formula, space group, case, method, remark, result, expt.
ordered Hf0.25Zr0.25Ti0.5Si, Pmmm, -, DFT-PBEsol, -, formation energy per atom -0.57 eV per atom, -
Nb3Sn, Pm-3m, -, MS2, -, mean density of states in a window of roughly ±0.2 eV centred on EF 0.984 states/eV per atom, -
PtNiGeSi, Pm, uniaxially strained by -0.75% along [010], DFT (LDA), -, mean density of states in a window of roughly ±0.2 eV centred on EF 0.321 states/eV per atom, -
NaHF2, R-3m, uniaxially strained by -3.6% along [0001], DFT-PBEsol, doubtful; without LO-TO splitting, maximum zone-center phonon frequency (no LO-TO splitting) 1892 1/cm, "unstrained NaHF2 (R-3m): highest zone-centre phonon 1500 cm⁻¹ (A2u, HF2 asymmetric stretch, broad band, vibrational and neutron spectroscopy)"
Rb2KFeF5, P4/mbm, -, PBE+U, -, formation energy per atom -2.76 eV per atom, -
SnSeTe, -, sheet, DFT-r2SCAN, doubtful, WF 5.30 eV, -
cubic LaCoO3, -, 2.5 GPa, DFT (LDA), doubtful: the result may owe much to the strain of another method's geometry, magnetic moment per atom 0.31 μ_B/atom, LaCoO3 (phase not stated): saturation moment per atom 0.14 μB (epitaxial film under tensile strain)
C15 ZrFe2, Fd-3m, -, r2SCAN+rVV10, -, calculated bandgap 0.00 eV, -